When the H-transfer step from adsorbed CH2CHCC to the Rh(100) surface, CH2CHCC* → CHCHCC* + H* is calculated with RPBE//rev-vdW-DF2, the activation barrier from the adsorbed reactant is 0.49 eV.